First-principles data

Within r²SCAN, GaSb (F-43m) with Si on 3.12% of the Ga sites (5.5×10²⁰ cm⁻³) (periodic array of neutral dopants, at the undoped r2SCAN+rVV10 lattice, site symmetry -43m) (remark: not checked against measurements) is found to have a mean nearest-neighbor distance of Si of 2.621 Å, a displacement of Si from the lattice site of 0.00 Å and a mean nearest-neighbor distance of the replaced atom in the undoped host of 2.643 Å.